DFT results

* perovskite CaTcO₃: r2SCAN heat of formation -2.43 eV/atom
* Ba3 O6 Tl2 in I4/mmm, tetragonal: r2SCAN modulus of rigidity (G) 28 GPa, Young's modulus of elasticity 75 GPa